Simulation summary

Mo5W4Al (P4/mmm)
functional: DFT-PBEsol
remark: doubtful: two programs disagree under PBEsol
index of refraction n for 589 nm light: 3.232
imaginary refractive index (589 nm): 3.818
imaginary refractive index (193 nm): 2.846

SnPbSeTe (P4/nmm), -1.5% biaxial strain in the (001) plane
functional: rev-vdW-DF2
remark: doubtful
index of refraction n for 589 nm light: 4.606
imaginary refractive index (589 nm): 4.456

CsCl-type RuTi, uniaxially strained by -1.5% along [111]
functional: DFT-PBEsol
remark: doubtful: two programs disagree under PBEsol
index of refraction n for 589 nm light: 5.665
imaginary refractive index (193 nm): 2.886

RuKS3 (R-3m)
functional: DFT-PBEsol
remark: doubtful: two programs disagree under PBEsol
index of refraction n for 589 nm light: 2.454

Re5V3 (P4/mmm)
functional: DFT-PBEsol
index of refraction n for 589 nm light: 4.247
index of refraction n for 193 nm light: 1.056

AuSbAs (P213), at 4 GPa
functional: DFT (r2SCAN)
remark: doubtful
index of refraction n for 589 nm light: 3.824
imaginary refractive index (589 nm): 3.720

MnGaNO (Pca21)
functional: PBE0
remark: not the ground state; doubtful
index of refraction n for 589 nm light: 2.125

SnK2SeTe (P21/m)
functional: mTASK
index of refraction n for 589 nm light: 3.160
imaginary refractive index (589 nm): 1.083
index of refraction n for 193 nm light: 1.648
imaginary refractive index (193 nm): 1.132

CdPb3Se4 (Amm2), at 4 GPa
functional: hybrid DFT (HSE06)
remark: doubtful
index of refraction n for 589 nm light: 5.389
imaginary refractive index (589 nm): 1.323

HgPb3Te4 (P4/mmm), at 6 GPa
functional: SCAN
remark: doubtful
index of refraction n for 589 nm light: 4.048

NbIr (P4/mmm), -1% uniaxial strain along [001]
functional: DFT (r2SCAN)
remark: doubtful: two programs disagree under PBEsol
index of refraction n for 589 nm light: 4.793
imaginary refractive index (589 nm): 2.955

RbBrI6 (R-3m)
functional: HLE16
remark: doubtful
index of refraction n for 589 nm light: 3.514
imaginary refractive index (589 nm): 0.703

Co8WTiTa2 (P-4m2)
functional: DFT-PBEsol
index of refraction n for 589 nm light: 2.639
index of refraction n for 193 nm light: 1.232

PtV (Pm-3m)
functional: GAM
remark: doubtful
index of refraction n for 589 nm light: 1.604

GeSe (I4/mmm)
functional: rev-vdW-DF2
remark: doubtful
index of refraction n for 589 nm light: 4.585
measured: GeSe (Pnma): refractive index = 4.25 (at 589 nm)

AsAlNSb (P3m1)
functional: BEEF-vdW
remark: doubtful
index of refraction n for 589 nm light: 3.315

PtRu7 (P4/mmm)
functional: OFR2
remark: doubtful
index of refraction n for 589 nm light: 3.526

Ni2CoTa (Amm2)
functional: DFT (r2SCAN)
remark: doubtful: two programs disagree under PBEsol
index of refraction n for 589 nm light: 4.731
imaginary refractive index (193 nm): 2.571

Ga8Pt3Pd (Pm-3m)
functional: DFT (r2SCAN)
remark: doubtful
index of refraction n for 589 nm light: 0.812
index of refraction n for 193 nm light: 1.472

SnSe (I4/mmm)
functional: SCAN
remark: doubtful
index of refraction n for 589 nm light: 4.581
measured: SnSe (Pnma): refractive index = 3.8 (at 589 nm)

FeCaO2 (P4/mmm)
functional: DFT-PBEsol
index of refraction n for 589 nm light: 0.842
index of refraction n for 193 nm light: 1.953

WTi2Zr (P4/mmm)
functional: DFT-PBEsol
remark: doubtful: two programs disagree under PBEsol
index of refraction n for 589 nm light: 2.998

W5Ta4Hf (P4/mmm)
functional: DFT (r2SCAN)
remark: doubtful: two programs disagree under PBEsol
index of refraction n for 589 nm light: 2.568
imaginary refractive index (589 nm): 2.640
imaginary refractive index (193 nm): 3.392

MoZrHfSe6 (R3)
functional: TASK
remark: doubtful
index of refraction n for 589 nm light: 3.676
imaginary refractive index (589 nm): 1.024